DFT results

Within ωB97X-D3(BJ), the gas-phase oxidative addition Pt(acac)2 + SiH4 → PtH(SiH3)(acac)2 (acac: acetylacetonate) is found to have a Hirshfeld charge on the Pt in the first reactant of 0.34 e, a Si-H distance (reacting bond in the second reactant) of 1.48 Å, a Si-H Mayer bond order (reacting bond in the second reactant) of 0.96 and a Hirshfeld charge on the Si in the second reactant of 0.29 e.
the oxidative addition reaction PtCl2(CO)2 + SiH2Cl2 → PtH(SiHCl2)Cl2(CO)2 in the gas phase was studied in ωB97X-D3(BJ), where its Hirshfeld charge on the Pt in the first reactant equals 0.33 e, its Si-H distance (reacting bond in the second reactant) equals 1.47 Å, its Si-H Mayer bond order (reacting bond in the second reactant) equals 0.94 and its Hirshfeld charge on the Si in the second reactant equals 0.35 e.